First-principles data

When missing oxygen atom in the amorphous In<sub>2</sub>O<sub>3</sub> network (180-atom sample no. 1) is calculated with HSE06 + transition-state theory with r²SCAN prefactors (remark: a learned potential made the glass; not checked against measurements; corrected for the glass's own relaxation; a lower path may be missing), the log10 diffusion coefficient (cm²/s) of the defect with charge +2 at T = 100 °C is -13.6.
When H_i in a-In-Hf-Zn-O (In:Hf:Zn = 3:1:2) (145-atom sample no. 5) is calculated with HSE06 + transition-state theory with r²SCAN prefactors (remark: a learned potential made the glass; the activation energy is too high, to judge by measurements on In-Ga-Zn oxides), the log10 of the defect diffusion coefficient in cm²/s at 100 °C, with the Fermi level at the CBM and trapping at charge -1 is -18.4, the log10 of the defect diffusion coefficient in cm²/s at 200 °C, with the Fermi level at the CBM and trapping at charge -1 is -14.9, the log10 of the defect diffusion coefficient in cm²/s at 300 °C, with the Fermi level at the CBM and trapping at charge -1 is -12.6 and the log10 of the defect diffusion coefficient in cm²/s at 400 °C, with the Fermi level at the CBM and trapping at charge -1 is -11.0.
When H interstitial in low-density amorphous InGaZnO<sub>4</sub> (4.75 g/cm³) (168-atom sample no. 7) is calculated with HSE06 (relaxed in HSE06) + transition-state theory with r²SCAN prefactors (remark: a learned potential made the glass; the activation energy is too high, to judge by measurements), the log10 diffusion coefficient (cm²/s) of the defect with charge +1 at T = 100 °C is -19.5, the log10 diffusion coefficient (cm²/s) of the defect with charge +1 at T = 200 °C is -15.8, the log10 diffusion coefficient (cm²/s) of the defect with charge +1 at T = 300 °C is -13.3 and the log10 diffusion coefficient (cm²/s) of the defect with charge +1 at T = 400 °C is -11.6.